Calculated properties

Task: estimate the r²SCAN result for Y3Ga5SnO14 (P321) (remark: has imaginary modes; without LO-TO splitting).
Answer: highest phonon wavenumber at q = 0 (without LO–TO splitting) 755 cm^-1

Q: What does r²SCAN give for KBS2O8 (P4/ncc)?
A: The vibrational free energy F_vib at T = 50 K is 104 meV/atom, the vibrational free energy F_vib at T = 100 K is 102 meV/atom, the vibrational free energy F_vib at T = 200 K is 94 meV/atom, the vibrational free energy F_vib at T = 298 K is 80 meV/atom, the vibrational free energy F_vib at T = 600 K is 9 meV/atom and the vibrational free energy F_vib at T = 1000 K is -134 meV/atom.